Calculated properties

aqueous cleavage of the Si-O bond of Si(OH)-O at a corner of the cube Si8O12, whose other corners bear H (a cluster model of SiO2) by H3PO4, 3 additional explicit water molecules, 1 M etchant, associative mechanism | ωB97M-V/SMD//B3LYP-D4 (remark: this method missed its lab check) | electronic energy of the reactant complex relative to the separated reactants: -51.4 kJ/mol | electronic energy of the first transition state relative to the separated reactants (Si-O forms): -11.5 kJ/mol | electronic energy of the intermediate relative to the separated reactants (adduct): -12.3 kJ/mol | electronic energy of the second transition state relative to the separated reactants (Si-O breaks and 2 H transfers): 16.0 kJ/mol | electronic energy of the product complex relative to the separated reactants: -37.2 kJ/mol
Ga single atom + V_Se(top) + V_Se(bottom), same column, in free-standing 1H-WSe2 monolayer | RPBE on r²SCAN+rVV10 geometries (remark: not checked against measurements) | barrier to pass through the sheet from where it lands: 2.68 eV
(Y, Nb)-codoped t-HfO2 (P42/nmc) with dopants on 6.25% and 6.25% of cation sites, respectively, polar-phase (001) in-plane lattice, ε∥ = -2%, this phase in its lowest-energy epitaxial orientation, single quasirandom Hf28Y2Nb2O64 supercell | PBEsol (remark: the same calculation in r2SCAN+rVV10 missed its lab check; the tetragonal cell is distorted, and is tetragonal only on average) | mean static permittivity (at fixed strain): 39.0 | static permittivity normal to the film (at fixed strain, with its fourfold axis along the film's normal): 20.0 | lowest principal static permittivity (at fixed strain): 19.6 | middle principal static permittivity (at fixed strain): 34.4 | highest principal static permittivity (at fixed strain): 63.0
am-InGaZnO4, In atom (neighbours O at 2.01, 2.11, 2.20, 2.22 and 2.30 Å; nearest metal Ga at 3.13 Å; 4.67 Å from the defect) at an O vacancy (charge +1; the missing O was bonded to 1 In, 1 Ga and 1 Zn; nearest metals Ga at 1.9 Å, Zn at 2.3 Å, In at 2.5 Å, Zn at 3.2 Å and In at 3.4 Å) | LAK on r²SCAN geometries (remark: not checked against measurements; a learned potential made the glass; it may ionize in a larger cell; the isotropic part lacks core polarization; this form is never the stable one in HSE06) | isotropic ¹¹⁵In hyperfine coupling: 153 MHz | principal ¹¹⁵In hyperfine value (smallest in size): 148 MHz | principal ¹¹⁵In hyperfine value (middle in size): 149 MHz | principal ¹¹⁵In hyperfine value (largest in size): 161 MHz
hydroxylated monoclinic HfO2(-111), with 2.3 terminal OH and 2.3 bridging OH per nm², Hf atom (in C9H17HfN2O3; bonded to 2 N and 3 C, and to 2 O of the surface) of the adsorbed product of the step O-Hf(C5H5)(NMe2)2* + O3 → O-Hf(NMe2)2(C5H5O3)* (earlier: HfCp(NMe2)3 binds at O-H and loses NMe2 as HNMe2), coverage 0.76 per nm² | r²SCAN on r²SCAN+rVV10 geometries (remark: the product may have lower forms) | Bader charge of Hf (ground state): 2.35 e | Bader charge of Hf (with the core hole, counting its charge): 2.32 e | adsorbate's gain of Bader electrons with the core hole (which overstates the charge transfer): 0.37
B-niobia, fluorine-for-oxygen substitution (FO), 8f position, CN = 2 (Nb), average neighbour distance 1.94 Å | r²SCAN | distance from the F atom to its nearest neighbour, Nb (charge 0): 2.06 Å | displacement of the F atom from the lattice site (charge 0): 0.09 Å
Rh7B3 (P63mc), r2SCAN-relaxed structure | HSE06 + Boltzmann transport with a constant relaxation time (remark: the same calculation in r2SCAN missed its lab check on Hall coefficients for a constant mean free path) | ordinary weak-field Hall coefficient at 295 K (negative if electron-like) (field along a): -1.87 ×10⁻¹⁰ m³/C | ordinary weak-field Hall coefficient at 295 K (negative if electron-like) (field along c): 4.84 ×10⁻¹⁰ m³/C | ordinary weak-field Hall coefficient at 295 K (negative if electron-like) (averaged over directions): 0.367 ×10⁻¹⁰ m³/C
C2H5 adsorbed on Al/Co-terminated CoAl(110) | RPBE//rev-vdW-DF2 (remark: the same calculation in rev-vdW-DF2 missed its lab check) | formation energy (against CH4(g) and H2(g)): 1.75 eV
amorphous phase of In-Ga-Zn-O with 1:4:1 cation stoichiometry, 13 O atoms (those within 4 Å of the defect) at interstitial H (charge -1; as H on metal; nearest metals Ga at 1.6 Å, Ga at 1.7 Å, Ga at 2.9 Å, Ga at 3.1 Å and Ga at 3.2 Å) | r²SCAN (remark: not checked against measurements; a learned potential made the glass; usually not the lowest form at this charge; without the cell's charged background, about 0.2 eV higher per unit of positive charge) | mean initial-state O 1s binding-energy shift (relative to the same atoms without the defect): -0.26 eV
intermediate in the aqueous cleavage of the Si-H bond of Si(SiH3)3-H (a cluster model of silicon) by NH3, 3 further explicit waters, etchant at 1 mol/L, direct path with no adduct; at this point: with the bond broken and a new group on the center | B3LYP-D4/C-PCM | Si-H distance (bond to the leaving group): 3.541 Å | Si-N distance (new bond): 1.835 Å | angle between the new bond and the bond to the leaving group: 40 degrees
gallium mononitride, native nitrogen interstitial (N_i), charge -1, atom: N with 1 N at 1.45 Å and 3 Ga at 1.84 to 2.27 Å, part of the defect | r²SCAN | Bader charge of N (ground state): -1.14 e | change in the Bader charge of N (from the perfect crystal): 0.47 e
β-trisilicon tetranitride (P63/m), interstitial iridium atom (Ir_i), net magnetization 1 μB (q = -2), 0 μB (q = -3), metastable geometry for q = -2 | DD-r²SCAN (remark: one charge is never the lowest (negative U)) | transition level above valence band (-2/-3): 4.50 eV | transition level below conduction band (-2/-3): 2.45 eV